## LaCuSi (P6_3/mmc)
PBEsol results
net magnetic moment: 0.0 μB per atom

## Na2Sn2Se3 (C2/c)
r²SCAN+rVV10 results
net magnetic moment: 0.0 μB per atom

## Zn8NiTa15N32 (C2)
r2SCAN results
net magnetic moment: 0.0 μB per atom

## ZrMoCr (Imma)
r2SCAN results
net magnetic moment: 0.0 μB per atom

## Zn3ScGaO6 (R3m)
HSE06 results
net magnetic moment: 0.0 μB per atom

## CaNdTe2 (P4/mmm)
r²SCAN+rVV10 results
remark: 4f moments left out
net magnetic moment: 0.0 μB per atom

## Na2Hg2Se3 (C2/c)
r2SCAN results
net magnetic moment: 0.0 μB per atom

## GdPtIn2 (Cmcm)
r2SCAN results
remark: the magnetic order is undecided
net magnetic moment: 1.8 μB per atom